r²SCAN run on NbFe4Pd (F-43m) finished: n(Nb 4d) per atom summed over filled states = 4.3, occupied Nb 4d band center relative to the Fermi level = -2.59 eV, n(Fe 3d) per atom summed over filled states = 6.7, occupied Fe 3d band center relative to the Fermi level = -2.64 eV, n(Pd 4d) per atom summed over filled states = 9.2, occupied Pd 4d band center relative to the Fermi level = -3.46 eV